DFT results

hydrolysis of the Si–O bond in the SiO₂ cluster model SiF₃-OSi(OH)₃ by H2O in aqueous solution, 3 further explicit waters, in pure water, associative path; ωB97M-V/SMD//B3LYP-D4 (remark: this method missed its lab check); electronic energy of adduct INT3 minus the sum of the electronic energies of the isolated reactants -38.9 kJ mol⁻¹; Eel(TS4, Si–O cleavage) − Eel(separated reactants) -34.6 kJ mol⁻¹; product complex (PC) electronic energy relative to infinitely separated reactants -55.5 kJ mol⁻¹
the aqueous cleavage of the Si-O bond of Si(NH2)2(OH)-OSiH3 (a cluster model of silicon oxynitride) by water, 3 further explicit waters, in pure water, associative path; ωB97M-V/SMD//B3LYP-D4 (remark: this method missed its lab check); electronic energy of adduct INT3 minus the sum of the electronic energies of the isolated reactants -102.3 kJ mol⁻¹; Eel(TS4, Si–O cleavage) − Eel(separated reactants) -37.6 kJ mol⁻¹; product complex (PC) electronic energy relative to infinitely separated reactants -88.0 kJ mol⁻¹
Si–O bond cleavage in the silicon oxynitride cluster model Si(NHSiH₃)₂(OH)-OSiH₃ by HF together with H₃O⁺ in aqueous solution, 3 further explicit waters, etchant at 1 mol/L, its parts already together, associative path; ωB97M-V/SMD//B3LYP-D4 (remark: this method missed its lab check); electronic energy of adduct INT3 minus the sum of the electronic energies of the isolated reactants -128.8 kJ mol⁻¹; electronic energy of the fourth transition state relative to the separated reactants (2 H transfers) -92.6 kJ/mol; electronic energy of the fourth intermediate (an adduct) with respect to the isolated reactants -107.2 kJ mol⁻¹; relative electronic energy of the Si–O bond-breaking transition state TS5 (separated reactants as zero) -86.6 kJ mol⁻¹; product complex (PC) electronic energy relative to infinitely separated reactants -107.6 kJ mol⁻¹
HF₂⁻ attack on a Ge(OH)₂F-SiH₃ cluster representing SiGe with Ge–Si bond rupture in aqueous medium, 3 further explicit waters, etchant at 1 mol/L, associative path; ωB97M-V/SMD//B3LYP-D4 (remark: this method missed its lab check); electronic energy of the third intermediate relative to the separated reactants (with the bond broken and a new group on the center) 71.7 kJ/mol; electronic energy of the fourth transition state relative to the separated reactants (2 H transfers) 84.0 kJ/mol; product complex (PC) electronic energy relative to infinitely separated reactants -89.6 kJ mol⁻¹
Si–N bond cleavage by aqueous HF₂⁻ in the silicon nitride cluster model Si(NH₂)₂F-NHSiH₃, 2 further explicit waters, etchant at 1 mol/L, associative path; ωB97M-V/SMD//B3LYP-D4 (remark: this method missed its lab check); electronic energy of adduct INT3 minus the sum of the electronic energies of the isolated reactants -97.7 kJ mol⁻¹; electronic energy of the fourth transition state (hydrogen transfer) relative to the isolated reactants -66.4 kJ mol⁻¹; electronic energy of the fourth intermediate (an adduct) with respect to the isolated reactants -72.9 kJ mol⁻¹; electronic energy of the fifth transition state relative to the separated reactants (H transfer) -55.2 kJ/mol; ΔEel(INT5, adduct) vs. separated reactants -65.4 kJ mol⁻¹; electronic energy of the sixth transition state relative to the separated reactants (Si-N breaks) -57.3 kJ/mol
scission by HF(aq) with H₃PO₄(aq) of the Si–N bond in the Si(NHSiH₃)₃-NH₂ cluster model of SiN_x, 3 further explicit waters, etchant at 1 mol/L, its parts already together, associative path; ωB97M-V/SMD//B3LYP-D4 (remark: this method missed its lab check); electronic energy of adduct INT3 minus the sum of the electronic energies of the isolated reactants -153.9 kJ mol⁻¹; Eel(TS4, Si–O cleavage) − Eel(separated reactants) -102.1 kJ mol⁻¹; electronic energy of the fourth intermediate (an adduct) with respect to the isolated reactants -145.7 kJ mol⁻¹; electronic energy of the fifth transition state relative to the separated reactants (H transfer) -124.2 kJ/mol; ΔEel(INT5, adduct) vs. separated reactants -129.8 kJ mol⁻¹; electronic energy of the sixth transition state relative to the separated reactants (Si-N breaks) -92.0 kJ/mol
Ti silicate Ti-O scission by HF₂⁻ (Ti(OH)₃-OSi(OH)₃ cluster, aqueous phase), 3 further explicit waters, etchant at 1 mol/L, a path on which the metal first binds the new group; ωB97M-V/SMD//B3LYP-D4 (remark: this method missed its lab check; includes the metal's uptake of water; the metal may hold too few waters; forms with a further bridge, which can be much lower, were left out); electronic energy of the third intermediate relative to the separated reactants (with the bond whole and a new group other than water on the metal) -125.0 kJ/mol; Eel(TS4, Ti–O cleavage) − Eel(separated reactants) -118.7 kJ mol⁻¹; product complex (PC) electronic energy relative to infinitely separated reactants -127.8 kJ mol⁻¹
HF-assisted hydrolysis of the Si–Cl bond in SiCl₃-Cl in aqueous solution, 3 further explicit waters, etchant at 1 mol/L, associative path; ωB97M-V/SMD//B3LYP-D4 (remark: this method missed its lab check); electronic energy of adduct INT3 minus the sum of the electronic energies of the isolated reactants -42.7 kJ mol⁻¹; Eel(TS4, Si–Cl cleavage) − Eel(separated reactants) -34.3 kJ mol⁻¹; product complex (PC) electronic energy relative to infinitely separated reactants -79.2 kJ mol⁻¹
aqueous Si(NH₂)₂(OH)-OSiH₃ + H₃PO₄ reaction (Si–O cleavage, silicon oxynitride cluster model), 3 further explicit waters, etchant at 1 mol/L, associative path; ωB97M-V/SMD//B3LYP-D4 (remark: this method missed its lab check); electronic energy of adduct INT3 minus the sum of the electronic energies of the isolated reactants -138.1 kJ mol⁻¹; electronic energy of the fourth transition state relative to the separated reactants (2 H transfers) -92.7 kJ/mol; electronic energy of the fourth intermediate (an adduct) with respect to the isolated reactants -96.5 kJ mol⁻¹; relative electronic energy of the Si–O bond-breaking transition state TS5 (separated reactants as zero) -74.1 kJ mol⁻¹; product complex (PC) electronic energy relative to infinitely separated reactants -70.2 kJ mol⁻¹
the aqueous cleavage of the Si-N bond of Si(OSiH3)2(NH2)-NHSiH3 (a cluster model of silicon oxynitride) by F⁻, 3 further explicit waters, etchant at 1 mol/L, associative path; ωB97M-V/SMD//B3LYP-D4 (remark: this method missed its lab check); electronic energy of adduct INT3 minus the sum of the electronic energies of the isolated reactants -76.4 kJ mol⁻¹; electronic energy of the fourth transition state (hydrogen transfer) relative to the isolated reactants -40.7 kJ mol⁻¹; electronic energy of the fourth intermediate (an adduct) with respect to the isolated reactants -50.2 kJ mol⁻¹; electronic energy of the fifth transition state relative to the separated reactants (H transfer) -28.4 kJ/mol; ΔEel(INT5, adduct) vs. separated reactants -31.9 kJ mol⁻¹; electronic energy of the sixth transition state relative to the separated reactants (Si-N breaks) -24.5 kJ/mol
the aqueous cleavage of the Si-O bond of Si(NH2)2(OH)-OSiH3 (a cluster model of silicon oxynitride) by HF, 3 further explicit waters, etchant at 1 mol/L, associative path; ωB97M-V/SMD//B3LYP-D4 (remark: this method missed its lab check); electronic energy of adduct INT3 minus the sum of the electronic energies of the isolated reactants -128.8 kJ mol⁻¹; electronic energy of the fourth transition state relative to the separated reactants (Si-F forms) -90.3 kJ/mol; electronic energy of the fourth intermediate (an adduct) with respect to the isolated reactants -153.3 kJ mol⁻¹; relative electronic energy of the Si–O bond-breaking transition state TS5 (separated reactants as zero) -74.8 kJ mol⁻¹; product complex (PC) electronic energy relative to infinitely separated reactants -113.6 kJ mol⁻¹
hydrolysis of the Si–O bond in the SiO₂ cluster model SiF₃-OSi(OH)₂F by H2O in aqueous solution, 3 further explicit waters, in pure water, associative path; ωB97M-V/SMD//B3LYP-D4 (remark: this method missed its lab check); electronic energy of adduct INT3 minus the sum of the electronic energies of the isolated reactants -38.3 kJ mol⁻¹; Eel(TS4, Si–O cleavage) − Eel(separated reactants) -37.1 kJ mol⁻¹; product complex (PC) electronic energy relative to infinitely separated reactants -51.7 kJ mol⁻¹